DFT results

Ca3O6Ta (#148), neutral native oxygen interstitial (O_{i}), 40-atom cell, from the pure elements
functional: HSE06
remark: doubtful: it includes the strain energy of another functional's geometry
formation energy: -2.1 eV

B3Cd5ClO9 (#8), neutral vacant cadmium site (Va_{Cd}) (next to 2 Cl and 4 O), 36-atom cell, from the pure elements
functional: r2SCAN
formation energy: 5.1 eV